Computed values

* amorphous oxide with a metal composition of In:Ga:Zn = 2:2:1, mean spectrum of 8 random O atoms, defect-free, quenched sample 7, 1 eV broadening, energy scale calibrated to ZnO's measured peak: r2SCAN with half a core hole (remark: such values missed their lab check; a learned potential made the glass) onset of the O K-edge absorption (where the cross-section reaches 0.25 Mb) 532.14 eV, centroid of the O K-edge absorption (over 528 to 548 eV) 538.88 eV, peak energy of the O K-edge absorption (1st of 2 peaks) 534.6 eV, peak energy of the O K-edge absorption (2nd of 2 peaks) 537.6 eV
* amorphous oxide with a metal composition of In:Ga:Zn = 2:1:3, O atom (bonded to 1 In, 1 Ga and 2 Zn; 2.62 Å from the defect) at interstitial H (charge -1; as H on metal; nearest metals Zn at 1.6 Å, Zn at 1.7 Å, Zn at 2.8 Å, Zn at 2.8 Å and Ga at 3.0 Å): HSE06 on r2SCAN geometries (remark: such values missed their lab check; a learned potential made the glass; usually not the lowest form at this charge) quadrupole coupling C_Q of ¹⁷O 2.01 MHz
* HBr/GaN(0001), H on 3/4 of the outermost Ga atoms, coverage 0.95 per nm², intact: r2SCAN+rVV10 (remark: the slab has an unscreened polarization field; at best metastable, as a reacted form is lower in r2SCAN+rVV10) net Bader charge on the adsorbate -0.03 e, vacuum level shift on adsorption 0.39 eV
* surface reaction Si2H6* + I* ⟶ SiH3SiH2* + HI* over Si-terminated Mo3Si(110) with 5.9 nm⁻² of preadsorbed I, 1.35 nm² cell: harmonic transition-state theory on r2SCAN+rVV10//rev-vdW-DF2 (remark: the same calculation in rev-vdW-DF2 missed its lab check on clean surfaces' barriers; it may split as it lands; the barrier may be too high, as the path starts above the reactants' lowest state; the layer rearranges into a higher form than its reference, and a lower one may exist) log10 of the forward rate constant in s⁻¹ (200 °C, per site at unit coverages) -2.9, log10 of the forward rate constant in s⁻¹ (300 °C, per site at unit coverages) -0.4, log10 of the forward rate constant in s⁻¹ (400 °C, per site at unit coverages) 1.3
* O on N's site with added H near the interface of pseudomorphic Al0.25Ga0.75N on GaN(0001), 4.2 Å into the GaN from interface 1, the Ga face, (0001), of GaN against Al0.25Ga0.75N: DFT-r2SCAN (remark: one site in one model; the passivant doesn't stay bonded at the defect; not checked against measurements) passivation reaction energy (negative if exothermic) exchanging atoms with H2 molecules (Fermi level at mid-gap of GaN) 1.44 eV
* bilayer with SnSe2 below and ZrSSe above, AbC CaB stacking, ZrSSe layered S-Zr-Se from the bottom, sites lettered from the bottom, anions in capitals, strained to a common lattice: rev-vdW-DF2 (remark: not checked against measurements; sensitive to the choice of valence shells) energy relative to AbC AbC stacking 73.95 meV per unit cell, interlayer spacing between the facing atomic planes 3.566 Å
* amorphous In-Ga mixed oxide with a molar In-to-Ga ratio of 1:5, In atom (bonded to 6 O; 3.99 Å from the defect) at an O vacancy (charge +2; the missing O was bonded to 3 Ga; nearest metals Ga at 1.7 Å, Ga at 2.1 Å, Ga at 2.2 Å, Ga at 2.5 Å and Ga at 3.3 Å): DFT-r2SCAN (remark: such values missed their lab check, which had only other elements; a learned potential made the glass) quadrupole coupling C_Q of ¹¹⁵In -235 MHz, field-gradient asymmetry η 0.50
* the reaction Ir(EtCp)(cod)* + H* → Ir(cod)* + EtCpH* on Ir(100), EtCpH: 1-ethylcyclopentadiene, cod: 1,5-cyclooctadiene: optB88-vdW//rev-vdW-DF2 (remark: this method puts whole depositions too far uphill) reaction energy (each species adsorbed separately) -3.25 eV